Computed values

## 1T-VSe2 (P-3m1)
r2SCAN+D3 results
net moment: 0.4 μB per atom

## ferrosilite (FeSiO$_{3}$) (Pbca, #61)
DFT-PBE results
remark: in its own antiferromagnetic order
net moment: 0.0 μB per atom

## NbFeSb (F-43m)
DFT-r2SCAN results
net moment: 0.0 μB per atom

## Fe$_{4}$O$_{5}$ (Cmcm, #63)
HSEsol results
net moment: 0.5 μB per atom

## D03 Mn$_{3}$Si
HSEsol results
net moment: 0.9 μB per atom

## Fe2Ge3 (P-4c2)
DFT-PBEsol results
net moment: 0.0 μB per atom

## Eu$_{9}$MgB$_{20}$O$_{41}$S$_{2}$ (P6$_{3}$/m, #176)
DFT-PBEsol results
net moment: 0.8 μB per atom

## TiAu$_{2}$ (I4/mmm, #139)
vdW-DF3-opt2 results
remark: in its own antiferromagnetic order
net moment: 0.0 μB per atom

## YbP (Fm-3m, #225)
revTPSS results
remark: in its own antiferromagnetic order
net moment: 0.0 μB per atom

## Rh$_{2}$Si (Pnma, #62)
r2SCANh results
net moment: 0.1 μB per atom

## KYbSiS$_{4}$ (P2$_{1}$, #4)
r2SCAN+D4 results
remark: in its own antiferromagnetic order
net moment: 0.0 μB per atom

## Gd$_{3}$Ga$_{5}$O$_{12}$ garnet
rVV10 results
remark: in its own antiferromagnetic order
net moment: 0.0 μB per atom

## Cr$_{2}$GaC (P6$_{3}$/mmc, #194)
optB86b-vdW results
remark: in its own antiferromagnetic order
net moment: 0.0 μB per atom

## helvine (Be$_{3}$Mn$_{4}$Si$_{3}$O$_{12}$S)
BLYP results
remark: in its own antiferromagnetic order
net moment: 0.0 μB per atom

## TiAl3-type TaPd$_{3}$
r2SCAN+D4 results
net moment: 0.0 μB per atom

## γ′-Fe4N (Pm-3m)
r2SCAN+D3 results
net moment: 2.2 μB per atom
lab value: saturation moment per atom = 1.74 μB (γ' perovskite-type, powder, 80 K, saturation magnetization)